DFT results

Calculations on Ca2SnPbAsP (P4mm) (+1% biaxial strain in the (001) plane) with HSE06 yield a calculated band gap Eg of 0.0 eV. Calculations on MgCd3SSe3 (P3m1) (biaxially strained by -4.5% in the (0001) plane, cell otherwise fixed) with BLYP yield a calculated band gap Eg of 1.1 eV. With HSE06+D3(BJ), we obtain for C6H5NO3 (P21/m) (at 1 gigapascals) a calculated band gap Eg of 3.6 eV. Calculations on beta-U2N3 with LDA yield a calculated band gap Eg of 0.0 eV. Calculations on Mo2VReS8 (Imm2) with HISS+SOC yield a calculated band gap Eg of 1.0 eV. Calculations on C8H4N2Se2 (P21/c) (at 0.5 gigapascals) with HSE06+D3 yield a calculated band gap Eg of 3.7 eV. With OFR2, we obtain for NbMoC2 (P-62m) a calculated band gap Eg of 0.0 eV. Calculations on Hf3S3Se2Te (P3m1) with rev-vdW-DF2 yield a calculated band gap Eg of 0.0 eV.